First-principles data

We ran r²SCAN+rVV10 with HSE06 band edges on substitutional zinc on the molybdenum site (ZnMo) in molybdenite (molybdenum disulphide) (No. 194) (remark: such peaks were too low in GaN) and found that its emission peak energy for radiative hole capture in charge state -2 is 1.02 eV.
We ran GGA-PBEsol on Sr3Sn5 (No. 63) (r2SCAN structure, axes b < a < c) and found that its ρλ along the a axis at constant λ is 44.0 ×10⁻¹⁶ Ω m², its ρ₀λ product along b (constant mean free path approximation) is 27.3 ×10⁻¹⁶ Ω m², its c-axis ρ₀λ figure of merit in the constant-mean-free-path approximation is 28.5 ×10⁻¹⁶ Ω m² and its ρ·λ (constant-MFP model, with ρ taken as 3/Tr σ) is 31.7 ×10⁻¹⁶ Ω m².